Calculated properties

## PtPd<sub>3</sub>Si<sub>4</sub> (Pm, no. 6)
AM05 results
remark: doubtful: it includes the strain energy of another functional's geometry
PtSi–PdSi mixing energy (Pnma endmembers as reference): -5.300 meV per atom